Computed values

[HSE06+D3(BJ)] 1T-TiS2 (P-3m1), +3.6% shear strain between [1-100] and [11-20]: lowest optical phonon frequency at Γ (imaginary shown as negative) = 139.6 cm-1
[r²SCAN+D3(BJ)] HfSSe (P3m1), at 6 GPa: lowest optical phonon frequency at Γ (imaginary shown as negative) = 25.92 cm-1
[HSE06] Sn8Cu2AgIn (I4/mmm): lowest optical phonon frequency at Γ (imaginary shown as negative) = 23.00 cm-1
[PET-MAD-S 1.6 (machine-learned potential)] CuLaSb (P-6m2): lowest optical phonon frequency at Γ (imaginary shown as negative) = 23.44 cm-1
[PBEsol] Al5As4Sb (I-4m2), uniaxial strain ∥ [001]: -1%: lowest optical phonon frequency at Γ (imaginary shown as negative) = 57.03 cm-1, mean phonon thermal conductivity κph at a temperature of 300 K = 32.31 W/(m·K), phonon thermal conductivity κph in the plane normal to c at 300 K = 38.27 W/(m·K), mean phonon thermal conductivity κph at 300 K, excluding phonon-isotope scattering = 32.53 W/(m·K)
[PET-OMat-S (machine-learned potential)] Al2GaScN4 (P3m1): lowest optical phonon frequency at Γ (imaginary shown as negative) = 115.2 cm-1, mean phonon thermal conductivity κph at a temperature of 300 K = 68.01 W/(m·K), phonon thermal conductivity κph in the plane normal to c at 300 K = 85.87 W/(m·K), κph ∥ c at 300 K = 32.28 W/(m·K), mean phonon thermal conductivity κph at 300 K, excluding phonon-isotope scattering = 69.48 W/(m·K)
[PBEsol] Ga3PdIr2 (P4/mmm), +1.5% shear deformation between [100] and [001]: lowest optical phonon frequency at Γ (imaginary shown as negative) = 53.56 cm-1
[r²SCAN] TiCo4Ge3 (I4/mmm) (remark: doubtful): lowest optical phonon frequency at Γ (imaginary shown as negative) = 131.4 cm-1
[HSEsol] Hf2Si (dihafnium silicide) (I4/mcm), +2.4% equibiaxial strain in (001): lowest optical phonon frequency at Γ (imaginary shown as negative) = 103.7 cm-1
[r²SCAN] β-tellurium trioxide, uniaxial strain ∥ [0001]: +2%: lowest optical phonon frequency at Γ (imaginary shown as negative) = 221.6 cm-1, direction-averaged optical dielectric constant = 4.622, long-wavelength refractive index n∞ averaged over polarisation directions = 2.150
[r²SCAN] Al4Co2Fe (I4/mmm) (remark: doubtful): lowest optical phonon frequency at Γ (imaginary shown as negative) = 124.6 cm-1
[r²SCAN] SbGa3P2As2 (P3m1), at p = 4 GPa: lowest optical phonon frequency at Γ (imaginary shown as negative) = -34.99 cm-1